Computed values

1. monoclinic HfO2, Ta_i: r²SCAN with HSE06 band edges (remark: a lower state may be missing; spin-orbit coupling matters here, and is left out; less sure for a partly filled d or f shell; the host's gap may be too narrow) trap level E_t − E_v (2+/+) 4.00 eV, trap depth E_c − E_t (2+/+) 1.69 eV, trap level E_t − E_v (+/0) 4.52 eV, trap depth E_c − E_t (+/0) 1.16 eV, trap level E_t − E_v (0/-) 4.91 eV, trap depth E_c − E_t (0/-) 0.77 eV
2. tetragonal ordered Ge0.25Si0.75 (P-4m2, tetragonal), Y_Ge, atomically ordered alloy: r²SCAN with HSE06 band edges (remark: less sure for a partly filled d or f shell; this method missed its lab check) trap level E_t − E_v (0/-) 0.14 eV, trap depth E_c − E_t (0/-) 0.78 eV
3. O replacing B next to a vacant N site in a free-standing h-BN monolayer: dielectric-dependent range-separated hybrid r²SCAN (remark: an unsure charge correction; such values missed their lab check) trap level E_t − E_v (-/2-) 7.95 eV, (-1/-2) charge transition level relative to the vacuum level 0.11 eV
4. zinc-blende ZnSe (F-43m), interstitial Ta: r²SCAN with HSE06 band edges (remark: a lower state may be missing; spin-orbit coupling matters here, and is left out; less sure for a partly filled d or f shell; the host's gap may be too narrow) trap level E_t − E_v (2+/+) 1.93 eV, trap depth E_c − E_t (2+/+) 0.49 eV
5. α-Si3N4, S_N, at the 6c position, 3 × Si at ⟨d⟩ = 1.73 Å: r²SCAN with HSE06 band edges (remark: an unsure finite-size correction; a charge may not be stable; the host's gap may be too narrow; this method missed its lab check) trap level E_t − E_v (2-/3-) 5.22 eV, trap depth E_c − E_t (2-/3-) 0.91 eV
6. free-standing 2H-WSe2 monolayer with W at the Se site: r²SCAN+rVV10 + SOC (remark: such values missed their lab check) trap level E_t − E_v (0/-) 0.97 eV, trap depth E_c − E_t (0/-) 0.44 eV, (0/-1) charge transition level relative to the vacuum level -4.12 eV
7. Te vacancy in freestanding monolayer 2H-MoTe2: rev-vdW-DF2 (remark: such values missed their lab check) trap level E_t − E_v (-/2-) 1.79 eV, trap depth E_c − E_t (-/2-) -0.68 eV, (-1/-2) charge transition level relative to the vacuum level -3.29 eV
8. diamond (C), Sc_C, lowest-energy configuration for each charge state: HSE06 trap level E_t − E_v (0/-) 2.05 eV, dε(0/-1)/dP, referenced to the VBM 5 meV/GPa, linear pressure coefficient of E_CBM − ε(0/-1) 0 meV/GPa
9. B-Ta2O5 (C2/c, monoclinic), Ru_Ta: HSE06 (remark: less sure for a partly filled d or f shell; the host's gap is unsure) trap level E_t − E_v (0/-) 2.35 eV, trap depth E_c − E_t (0/-) 2.41 eV, trap level E_t − E_v (-/2-) 3.06 eV, trap depth E_c − E_t (-/2-) 1.70 eV, trap level E_t − E_v (2-/3-) 3.89 eV, trap depth E_c − E_t (2-/3-) 0.87 eV
10. one excess Al atom in methyl-terminated silicate glass (SiCOH) having 2 methyl groups per 3 Si atoms, lowest-energy site per supercell, averaged over supercells: r²SCAN+rVV10 on r²SCAN geometries (remark: not checked against measurements; the glass is a bond-switching model) trap level E_t − E_v (2+/+) 0.39 eV, trap level E_t − E_v (+/0) 4.48 eV
11. InGaZnO4 (P2/m), Al on Zn's site next to Li on Zn's site, with its cations ordered, in its lowest form at each charge: HSEsol (remark: not checked against measurements) trap level E_t − E_v (+/0) 0.12 eV, dε(+1/0)/dP, referenced to the VBM -23 meV/GPa, linear pressure coefficient of E_CBM − ε(+1/0) 46 meV/GPa
12. Si, H_i-Pt_Si, net spin moment: 0 μB for charge +1, 1 μB for charge 0: DD-r²SCAN trap level E_t − E_v (+/0) 0.30 eV, trap depth E_c − E_t (+/0) 0.85 eV
13. anatase TiO2 (I41/amd), B on O's site: r²SCAN with HSE06 band edges + a hydrogenic model with r²SCAN's band mass (remark: the host's gap is unsure) trap level E_t − E_v (4+/3+) 3.56 eV, trap depth E_c − E_t (4+/3+) 0.07 eV, trap level E_t − E_v (3+/2+) 3.59 eV, trap depth E_c − E_t (3+/2+) 0.04 eV, trap level E_t − E_v (2+/+) 3.62 eV, trap depth E_c − E_t (2+/+) 0.02 eV
14. free-standing SnO monolayer with Ag at the Sn site: r²SCAN+rVV10 (remark: the carrier is lower when delocalised; an unsure charge correction; such values missed their lab check) trap level E_t − E_v (2+/+) -0.95 eV, trap depth E_c − E_t (2+/+) 4.37 eV, (+2/+1) charge transition level relative to the vacuum level -6.81 eV
15. free-standing 2H-MoS2 monolayer with Cr at the S site: r²SCAN+rVV10 (remark: such values missed their lab check) trap level E_t − E_v (+/0) 0.28 eV, trap depth E_c − E_t (+/0) 1.48 eV, (+1/0) charge transition level relative to the vacuum level -5.88 eV, trap level E_t − E_v (0/-) 1.30 eV, trap depth E_c − E_t (0/-) 0.47 eV, (0/-1) charge transition level relative to the vacuum level -4.86 eV
16. free-standing monolayer 2H-MoSe2 with Mo replacing Se next to a vacancy of Se in the opposite Se plane: r²SCAN+rVV10 (remark: such values missed their lab check) trap level E_t − E_v (+/0) 0.22 eV, trap depth E_c − E_t (+/0) 1.35 eV, (+1/0) charge transition level relative to the vacuum level -5.36 eV, trap level E_t − E_v (0/-) 1.36 eV, trap depth E_c − E_t (0/-) 0.21 eV, (0/-1) charge transition level relative to the vacuum level -4.22 eV
17. As_S defect in a free-standing 1T-HfS2 monolayer: r²SCAN+rVV10 + SOC (remark: such values missed their lab check) trap level E_t − E_v (2+/+) 0.11 eV, trap depth E_c − E_t (2+/+) 1.45 eV, (+2/+1) charge transition level relative to the vacuum level -6.53 eV, trap level E_t − E_v (+/0) 0.28 eV, trap depth E_c − E_t (+/0) 1.28 eV, (+1/0) charge transition level relative to the vacuum level -6.36 eV
18. 3C-SiC (F-43m, cubic), Pb_C: r²SCAN with HSE06 band edges (remark: spin-orbit coupling matters here, and is left out) trap level E_t − E_v (2+/+) 0.85 eV, trap depth E_c − E_t (2+/+) 1.37 eV, trap level E_t − E_v (+/0) 1.29 eV, trap depth E_c − E_t (+/0) 0.94 eV
19. zinc-blende Si0.5Ge0.5, V_Si-B_Ge, ordered alloy, ground-state structure in each charge state: DD-r²SCAN (remark: the spin is unsure; not checked against measurements) trap level E_t − E_v (0/-) 0.38 eV, dε(0/-1)/dP, referenced to the VBM -3 meV/GPa, linear pressure coefficient of E_CBM − ε(0/-1) -13 meV/GPa
20. Re-on-Zr defect in suspended monolayer β-ZrNCl: rev-vdW-DF2 (remark: such values missed their lab check) trap level E_t − E_v (2+/+) 0.37 eV, trap depth E_c − E_t (2+/+) 1.54 eV, (+2/+1) charge transition level relative to the vacuum level -6.51 eV
21. C_Se substitutional impurity in unsupported 2D penta-PdSe2: rev-vdW-DF2 (remark: such values missed their lab check) trap level E_t − E_v (0/-) 1.60 eV, trap depth E_c − E_t (0/-) -0.21 eV, (0/-1) charge transition level relative to the vacuum level -4.00 eV
22. GaP, Mo_Ga: G0W0@r²SCAN + r²SCAN relaxation energies (remark: less sure for a partly filled d or f shell; not converged with the cell's size; not checked against measurements) trap level E_t − E_v (0/-) 1.56 eV
23. wurtzite GaN (P63mc), Os on Ga's site, net spin 2 μB at charge +3 and 1 μB at charge +2: HISS (remark: this method missed its lab check) trap level E_t − E_v (3+/2+) 0.57 eV, trap depth E_c − E_t (3+/2+) 3.48 eV
24. a vacancy of In beside a vacancy of Se in free-standing monolayer InSe: dielectric-dependent range-separated hybrid r²SCAN (remark: such values missed their lab check) trap level E_t − E_v (+/0) 1.51 eV, trap depth E_c − E_t (+/0) 1.67 eV, (+1/0) charge transition level relative to the vacuum level -5.43 eV, trap level E_t − E_v (0/-) 1.69 eV, trap depth E_c − E_t (0/-) 1.49 eV, (0/-1) charge transition level relative to the vacuum level -5.26 eV